Computed values

Task: estimate the r2SCAN result for the Ga–S complex (Ga_Si–S_C) in 4H-silicon carbide (in its lowest form at each charge) (remark: not checked against measurements).
Answer: lowest principal value of the force dipole tensor at defect charge q = 0 (positive when it dilates the crystal) 17.0 eV, intermediate principal elastic dipole component, charge 0 (sign convention: positive = expansive) 20.6 eV and elastic dipole tensor, max. principal value (q = 0, > 0 for expansion) 22.2 eV

Task: estimate the LAK on r²SCAN geometries result for an O atom (bonded to 2 In and 2 Ga; 3.12 Å from the defect) at an O vacancy holding one H (charge -1; as H on metal; the missing O was bonded to 1 In, 1 Ga and 2 Zn; nearest metals Zn at 1.9 Å, Zn at 2.0 Å, Ga at 2.2 Å, In at 2.2 Å and Ga at 3.4 Å) in amorphous oxide with a metal composition of In:Ga:Zn = 1:4:1 (remark: such values missed their lab check; a learned potential made the glass; metals trap two of the electrons, and in HSE06 such forms are almost never as stable as charge +1; includes a lasting rearrangement of the glass).
Answer: ¹⁷O quadrupole coupling constant (C_Q) 2.50 MHz

Q: What does r2SCAN give for Sn:HfO2 in the antipolar Pbca phase, 6.25 cation% Sn (clamped to the polar phase's (001) plane at -2% biaxial strain, in its own lowest orientation, one quasi-random Hf30Sn2O64 cell) (remark: not checked against measurements)?
A: The smallest pseudocubic lattice constant is 4.927 Å, the bpc (apc ≤ bpc ≤ cpc) is 5.150 Å and the largest pseudocubic lattice parameter is 5.231 Å.

Task: estimate the PBEsol result for diffusion of the pair of substitutional Si and a vacancy on Cu sites along the (101)[010] symmetric tilt grain boundary in θ-CuAl2 (remark: not checked against measurements; a lower structure of the clean boundary exists).
Answer: ΔE_seg (reference: same defect in bulk CuAl2, negative = segregation favored) -0.03 eV

Q: What does PBEsol give for O atoms dispersed at random in the lattice interstices of titanium disilicide in Cmcm (12.1 per 100 lattice sites, begun on the site that a later DFT search found)?
A: The RMS atomic displacement from lattice sites is 0.23 Å, the largest principal strain against the perfect crystal at equal volume, in any cell, uncertain by up to 2 points is 2.9 %, the average CN (interstitial–Si) is 2 and the average CN (interstitial–Ti) is 1.7.

Task: estimate the RPBE//rev-vdW-DF2 result for the reaction BH2OC(CF3)(CHC(CF3)(O))* → hfac* + BH2* on Rh(100) (hfac: hexafluoroacetylacetonate).
Answer: ETS − E(gas-phase reactant) 0.28 eV

Task: estimate the ωB97M-V//r²SCAN+rVV10 result for the etch step COF2(g) → COF (on 1 As) + F (on 1 In) (COF2 breaking its C-F bond) on clean InAs(110) (1.57 nm² cell) (remark: not checked against measurements; a higher saddle may lie on the way; the path starts from an adduct; the saddle covers only a later part of the step; the saddle covers only part of the step).
Answer: backward reaction barrier 1.20 eV

Task: estimate the PBEsol on HSE06 geometries result for Ga on Mg's site next to Ti on Mg's site in MgO in Fm-3m (charge 0, spin 1/2, about C2v symmetry, nucleus: Ti with 6 O at 2.05 to 2.34 Å, part of the defect and with the most spin) (remark: not checked against measurements; this charge is never the stable one).
Answer: ⁴⁷Ti QCC 25.6 MHz

Q: What does ωB97M-V//ωB97X-D3(BJ) give for the gas-phase fragmentation [Cr(CO)5(NH3)]⁻ (weakly associated fragments) → [Cr(CO)5]⁻ + NH3 (remark: not checked against measurements)?
A: The dissociation energy (T = 0 K) is 0.18 eV.

Task: estimate the ωB97X-D3(BJ) result for the reactant complex (RC) of the protolysis Hf(NH2)2Cl2(g) + NH3(g) → Hf(NH2)3Cl(g) + HCl(g) (singlet).
Answer: entropy minus the summed entropies of the isolated reactants, all at 1 bar and 298 K -146.1 J/(mol K) and Σq_Hirshfeld (atoms of reactant 1) -0.24 e

Q: What does r²SCAN+rVV10 give for a shorted capacitor of wurtzite Ga0.67Sc0.33N (0001) between Zr-ended ZrB2(0001) electrodes (8 cation planes thick, ordered alloy with zigzag chains of the rarer cation, AlB2-type ZrB2 strained to fit the film, single domain) (remark: not checked against measurements; an interface reacted)?
A: The relative change in out-of-plane lattice spacing from bulk to film center at the same in-plane lattice is 0.6 %.

Task: estimate the r2SCAN result for the W–Y complex (W_Hf–Y_Hf) in ordered Hf0.5Zr0.5O2 in Pc (an ordered alloy, in its lowest form at each charge) (remark: the supercell may bias an open shell's anisotropy; not checked against measurements).
Answer: lowest principal value of the force dipole tensor at defect charge q = 0 (positive when it dilates the crystal) 1.9 eV, intermediate principal elastic dipole component, charge 0 (sign convention: positive = expansive) 4.4 eV and elastic dipole tensor, max. principal value (q = 0, > 0 for expansion) 5.9 eV

Task: estimate the HSE06 result for the Zn–Co complex (Zn_Si–Co_i) in silicon (charge 0, spin 1/2, about Cs symmetry, nucleus: Si with 4 Si at 2.36 to 2.39 Å and 1 Co at 2.84 Å, 2.84 Å from the atom with the most spin) (remark: the ground state is unsure; may be spin-contaminated).
Answer: Voronoi atomic spin population ρ -0.004 electrons, integrated s spin density inside the atomic PAW sphere 0.002 electrons, integrated p spin density inside the atomic PAW sphere -0.004 electrons and d-projected spin magnetization within the atom's PAW sphere 0.002 electrons

Q: What does harmonic transition-state theory on rev-vdW-DF2 give for the SiH3SiHSiH3–H bond-breaking step Si3H8* → SiH3SiHSiH3* + H* on Ni-terminated δ-Ni2Si(100) (b < a < c) with 13.4 Si nm⁻² preadsorbed (1.05 nm² cell) (remark: this method missed its lab check on clean surfaces' barriers; the surface itself rearranges)?
A: The common logarithm of the rate constant of the back reaction in s⁻¹ per site, at 300 °C and unit coverages is -2.7.

Q: What does LAK on r²SCAN geometries give for an O atom (bonded to 2 Ga and 1 Zn; 4.00 Å from the defect) at interstitial H (charge -1; as H on metal; nearest metals Ga at 1.7 Å, Ga at 1.9 Å, Ga at 2.7 Å, Ga at 3.3 Å and Ga at 3.4 Å) in a-GaZnO (Ga:Zn = 5:1) (remark: such values missed their lab check; a learned potential made the glass; usually not the lowest form at this charge)?
A: The ¹⁷O quadrupole coupling constant (C_Q) is 5.77 MHz.

Task: estimate the r²SCAN+rVV10 result for tetragonal (P42/nmc) ZrO2 with Tm on 6.25% of the cation sites and compensating vacancies on 1.56% of the O sites (stress-free, one quasi-random Zr30Tm2O63 cell).
Answer: volume per cation 33.63 Å3

Task: estimate the PBE0-D3(BJ) on r²SCAN+rVV10 geometries result for the reaction Si-O + HBr → Si-Br + H-O of one molecule with one Si-O bond in amorphous-phase MgSiO3 (mean over 3 typical bonds) (remark: the same calculation in r2SCAN+rVV10 missed its lab check on reaction energies; a learned potential made the glass; the search is unsure in glasses with a metal; many such bonds gave no path; at some sites the attacked bond doesn't fully break; at some sites it includes a lasting rearrangement of the glass).
Answer: energy change on reaction, starting from the free gas and the gas-free glass (negative when favoured) 1.13 eV

Q: What does r2SCAN give for an In atom (bonded to 5 O; 3.67 Å from the defect) at an O vacancy (charge 0; the missing O was bonded to 1 In and 2 Ga; nearest metals Ga at 1.4 Å, In at 1.7 Å, Ga at 2.6 Å, Ga at 3.5 Å and Ga at 3.5 Å) in a-InGaO (In:Ga = 1:5) (remark: such values missed their lab check, which had only other elements; a learned potential made the glass; includes a lasting rearrangement of the glass)?
A: The nuclear quadrupole interaction constant C_Q(¹¹⁵In) is 162 MHz and the asymmetry parameter of the nuclear quadrupole interaction is 0.52.

Task: estimate the rev-vdW-DF2 result for the reaction Ir(C2H4)2(acac)* → Ir(C2H4)2* + acac* on Ir(111) precovered with 11.2 Al per nm² (1.61 nm² cell, acac: acetylacetonate) (remark: the surface itself rearranges; the search may have missed a lower arrangement of the layer; DFT didn't follow the whole path).
Answer: Ir-O bond length in the transition state (breaking bond) 2.31 Å, transition-state imaginary-mode wavenumber with immobile slab atoms, sign dropped 23 cm^-1, net adsorbate charge at the transition state from Bader analysis -3.13 e and ZPE correction to the forward barrier -0.02 eV

Q: What does r²SCAN ΔSCF on r²SCAN+rVV10 geometries give for an F atom (bonded to 2 Al of the surface) of reacted F2 (split into 2 × F (on Al)) on clean AlN(10-10) (coverage 1.08 per nm²) (remark: not checked against measurements; other products may be lower)?
A: The F 1s core-level shift (CLS) from F bonded to F in the free F2 molecule is -5.04 eV, the initial-state F 1s CLS vs F bonded to F in F2(g) is -2.54 eV and the final-state effect on the fluorine 1s core-level shift from fluorine bonded to another F atom in an isolated F2 molecule is -2.50 eV.

Task: estimate the HSE06 result for the Al–B complex (Al_Si–B_Si) in sinoite (disilicon dinitride oxide) (charge -1, spin 1/2, about C1 symmetry, nucleus: Al with 1 O at 1.71 Å and 3 N at 1.80 to 1.90 Å, part of the defect, 1.9 Å from the atom with the most spin) (remark: the isotropic part lacks core polarization).
Answer: ²⁷Al isotropic hyperfine coupling constant -24.4 MHz and ²⁷Al anisotropic hyperfine constant b (A∥ = a + 2b) 0.40 MHz

Q: What does r²SCAN+rVV10 give for the band of the scissor of NH2 bonded to Si (3 modes per cell) at the reacting site before the step N-H* + Si(nPr)(OMe)3 → N-Si(nPr)(OMe)2* + MeOH on β-Si3N4(0001) (NH2: 6.0 nm⁻², NH: 6.0 nm⁻²) (1.5 nm² cell) (remark: such values missed their lab check in r2SCAN+rVV10)?
A: The harmonic freq. (intensity-weighted avg.) is 1530 cm^-1 and the harmonic band position after H → D exchange is 1147 cm^-1.

Task: estimate the HSE06 on r²SCAN geometries result for InGaZnO4 (R3m) with Ta on 25% of the In sites (3.1×10²¹ cm⁻³) (crystal with Ga and Zn in separate layers, periodic array of neutral dopants, at the undoped r2SCAN lattice, no spin-orbit coupling) (remark: not checked against measurements; unreliable, as the coarse k-mesh may polarize the carriers falsely).
Answer: Ev(minority spin) − Ev(majority spin) -0.001 eV and CBM spin splitting (minority − majority) 0.170 eV

Q: What does r2SCAN give for Si substituting for Cu at the Σ5 (210)[001] symmetric tilt grain boundary in fcc Cu (one Si atom per 0.14 nm² of boundary, pulled along its normal at 0 K with the lateral lattice held, 30-site bicrystal 3.6 Å across at its narrowest with boundaries 12 Å apart, strain counted from the clean bicrystal's length)?
A: The interatomic distance of the Cu-Cu pair the load elongates most, at 0% strain is 2.77 Å and the largest void radius r_void to the nearest atomic center at ε = 0% is 2.0 Å.

Task: estimate the r²SCAN+rVV10 result for a surface Si atom (bonded to Si and Ge, and to 2 O of the adsorbate; 0.8 Å below the adsorbate-free surface's top heavy atom) beside reacted RuO4 (split into ORu (on Ge and Si), 2 × O (on Ge and Si) and O (on Si)) on bare Si0.5Ge0.5(100) in the p(2×2) buckled-dimer reconstruction (coverage 0.82 per nm²) (remark: one random arrangement of the alloy; other products may be lower).
Answer: silicon–silicon bond length 2.38 Å, Si-Ge bond distance 2.52 Å, shortest surface–adsorbate Si–O distance 1.62 Å and maximum bond length r_max(Si–O_ads) 1.72 Å

Q: What does HSE06 on r²SCAN geometries give for an In atom (bonded to 6 O at 2.08 to 2.38 Å) in amorphous In-Ga-Zn oxide (In:Ga:Zn = 10:1:1) (defect-free, quenched sample 6) (remark: such values missed their lab check, which had only other elements; a learned potential made the glass)?
A: The nuclear quadrupole interaction constant C_Q(¹¹⁵In) is -251 MHz.

Q: What does rev-vdW-DF2 give for breakdown of Hf(HCl)(NH2)Cl2 already adsorbed on Hf/N-terminated HfN(100) into Hf(NH2)Cl2* and HCl* (remark: freeing the products takes more than this barrier; a reactant or product has no intact minimum; further bonds break past the saddle)?
A: The Hf-Cl bond length in the transition state (breaking bond) is 3.62 Å, the transition-state imaginary-mode wavenumber with immobile slab atoms, sign dropped is 59 cm^-1, the net adsorbate charge at the transition state from Bader analysis is -0.49 e and the ZPE correction to the forward barrier is -0.01 eV.

Task: estimate the RPBE//r²SCAN+rVV10 result for the etch step CF3I(g) → CF3 (near the surface, with no covalent bond to it) + I (on 2 Ni) (CF3I breaking its C-I bond) on clean NiO(100) (1.38 nm² cell) (remark: not checked against measurements; its electronic state is in doubt; no Hubbard U; the product is barely a minimum).
Answer: reaction energy with the separated reactants as the zero of energy 1.19 eV

Q: What does PBE0-D3(BJ)//ωB97X-D3(BJ) give for the gas-phase dissociative ionization e⁻ + PMe2(NiPr2) → PMe(NiPr2) + CH3⁺ + 2 e⁻ (remark: not checked against measurements)?
A: The thermochemical threshold at 0 K is 12.91 eV.

Task: estimate the HISS result for N on B's site in h-BN in P63/mmc (net spin 0 μB at charge +2 and 1 μB at charge +1) (remark: such barriers missed their lab check, and real ones can be far lower).
Answer: Eb,p (classical, CC diagram, q = +1 before capture) 0.01 eV and Marcus barrier for hole capture in charge state +1 0.01 eV

Task: estimate the HSE06 on r²SCAN geometries result for an O atom (bonded to 2 In and 1 Ga; 2.55 Å from the defect) at an O vacancy holding two H (charge 0; as two H on metals; the missing O was bonded to 1 In and 2 Ga; nearest metals Ga at 1.9 Å, Ga at 2.0 Å, In at 2.5 Å, In at 3.1 Å and In at 3.3 Å) in a-InGaO (In:Ga = 2:1) (remark: such values missed their lab check; a learned potential made the glass).
Answer: ¹⁷O quadrupole coupling constant (C_Q) 4.95 MHz

Task: estimate the PBEsol on r²SCAN+rVV10 geometries result for a slab model of the orthorhombic Pca21 Hf0.5Zr0.5O2 (001) surface (free-standing, 6 cation layers) (polar axis c, Hf and Zr in alternate planes, 1×2 cell, with 2 × (OH⁻ added on the positive face and H⁺ added on the negative face), doped with 2 Sm for Hf and 1 O vacancy per 53 Å² cell, dopants in the middle layers) (remark: not checked against measurements; the doped film is only metastable; includes a rearrangement of a face; sensitive to the arrangement of H; its sign can depend on which middle layer the dopants took).
Answer: doping-induced shift of the vacuum level at the positive polar face relative to that at the negative polar face -1.08 eV